Simulation summary

Crystal & Space group & System & Functional & Remark & Result \\
\hline
Mg$_{2}$Y$_{6}$GaSi$_{3}$ & #107 & - & r2SCAN meta-GGA & - & near-Fermi-level density of states (DOS, window half-width ≈ 0.4 eV) 0.718 states/eV per atom; maximum zone-centre vibrational frequency of the computational cell 244.1 1/cm \\
PbGe$_{2}$Te$_{3}$ & #8 & - & DFT-LDA & - & volume per atom 27.8 Å3/atom \\
Pd4Ag3 & I4/mmm & - & PET-OMat-S (machine-learned potential) & - & lowest ω$_{opt}$(Γ) (< 0 if imaginary) 50.04 1/cm \\
CuInGe & #216 & - & r2SCAN meta-GGA & - & theoretical density 6.992 g/cm3; average distance from each atom to its closest neighbor 2.685 Å; lattice constant a 6.201 Å; ⟨d$_{NN}$⟩ (Cu site, 4-fold coordination) 2.685 Å \\
HfRuSi & #62 & - & r2SCAN meta-GGA & doubtful: the average over energy may be far from the value at the Fermi level itself, and can even change the other way & near-Fermi-level density of states (DOS, window half-width ≈ 0.4 eV) 0.356 states/eV per atom \\
Sc$_{2}$InAl$_{2}$GaN$_{6}$ & #6 & - & HSE06 hybrid DFT & - & theoretical density 5.616 g/cm3; average distance from each atom to its closest neighbor 2.104 Å; lattice constant a 5.299 Å; length of lattice vector b 3.065 Å; length of lattice vector c 7.507 Å; lattice angle β of the conventional cell 90.16 deg \\
ordered W$_{0.5}$Mo$_{0.5}$S$_{2}$ & #187 & - & GFN1-xTB (tight binding) & doubtful: it relaxed to a cell whose proportions differ from the given one's by over 8% & volume per atom 17.3 Å3/atom \\
Nb$_{2}$Ru & #139 & - & BLYP & doubtful & ρ$_{0}$ × λ (∥ c) 10.02 10⁻¹⁶ Ω m² \\
AgCu$_{2}$AsO$_{4}$ & #121 & - & GGA-PBEsol & - & volume per atom 12.5 Å3/atom \\
ScTlSe$_{2}$ & #194 & - & GGA-PBEsol & - & theoretical E$_{g}$ 0.42 eV \\
Rb$_{2}$K$_{2}$OBr$_{2}$ & #139 & - & LC-ωPBE & - & theoretical smallest direct gap 7.381 eV \\
PdSnTe$_{4}$ & #12 & on the lattice of PdSnSe4 & rev-vdW-DF2 & - & near-Fermi-level density of states (DOS, window half-width ≈ 0.2 eV) 0.483 states/eV per atom \\